Simulation summary

Q: What does DFT-HSE06 give for a neutral Sb-on-P antisite in La2Ni2SbP (P-6m2) (24-atom cell)?
A: The electronic density of states near the Fermi level (within about 0.4 eV) is 0.343 states/eV per atom.

Task: estimate the DFT-PBEsol result for Cd incorporated on the Ag sublattice in AgAu₂ (I4/mmm) (1 in every 9 substituted).
Answer: electronic density of states near the Fermi level (within about 0.4 eV) 0.281 states/eV per atom

Task: estimate the DFT-r2SCAN result for PdNi4S8 (F-43m).
Answer: electronic density of states near the Fermi level (within about 0.4 eV) 0.434 states/eV per atom

Q: What does DFT-HSE06 give for a neutral vacant Cu site (site 1 of 4) in Cu₈Pt₂Rh (C2/m) (33-atom simulation cell)?
A: The electronic density of states near the Fermi level (within about 0.4 eV) is 0.272 states/eV per atom.

Task: estimate the optB88-vdW result for a neutral vacant Pt site in Cu₄PtMg (F4̄3m) (24-atom simulation cell).
Answer: electronic density of states near the Fermi level (within about 0.4 eV) 0.357 states/eV per atom

Task: estimate the SG4 result for Re₂Ta₉Si₁₆ (P1) (pair in the far arrangement).
Answer: electronic density of states near the Fermi level (within about 0.4 eV) 0.392 states/eV per atom

Task: estimate the SOGGA result for a neutral vacant Zr site (site 2 of 2) in SnAuZr₄C₂ (P6̄m2) (32-atom simulation cell).
Answer: electronic density of states near the Fermi level (within about 0.4 eV) 0.493 states/eV per atom

Q: What does DFT-r2SCAN give for Sn incorporated on the Ti sublattice (site 2 of 2) in D024 Pd₃Ti (P6₃/mmc) (1 in every 12 substituted)?
A: The electronic density of states near the Fermi level (within about 0.4 eV) is 0.386 states/eV per atom.

Task: estimate the DFT-PBEsol result for a neutral vacant Cr site in Cr₂La₂CSi₂ (I4/mmm) (35-atom simulation cell).
Answer: electronic density of states near the Fermi level (within about 0.4 eV) 0.772 states/eV per atom

Q: What does WC give for PbNbO3 (Pm-3m)?
A: The electronic density of states near the Fermi level (within about 0.4 eV) is 0.391 states/eV per atom.

Q: What does vdW-DF3-opt1 give for Bi incorporated on the Hf sublattice in HfTe₃ (P2₁/m) (1 in every 8 substituted)?
A: The electronic density of states near the Fermi level (within about 0.4 eV) is 0.357 states/eV per atom.

Task: estimate the DFT-PBEsol result for a neutral Cu-on-Al antisite in PtNi2CuAl4 (Pmmm) (32-atom cell).
Answer: electronic density of states near the Fermi level (within about 0.4 eV) 0.358 states/eV per atom